First-principles data

Task: estimate the r²SCAN+rVV10 result for Cu4Bi2O in I4/mmm.
Answer: energy of formation -0.02 eV per atom

Q: What does r²SCAN+rVV10 give for orthorhombic Zn2AuSbO6 in No. 66?
A: The density is 7.76 g/cm³, the energy above competing phases is 61 meV/atom and the cohesive energy is 3.96 eV/atom.

Task: estimate the DFT (r2SCAN) result for the (0001) surface of Y2S3 in R-3c.
Answer: ionization potential 7.65 eV

Q: What does DFT (r2SCAN) give for cubic CrAl in No. 221?
A: The largest atomic moment is 3.30 μB, the magnetisation is 0.00 T, the size of the spin polarisation at Fermi level is 0.00 % and the lead of parallel spins over the best other order is -176.8 meV per magnetic atom.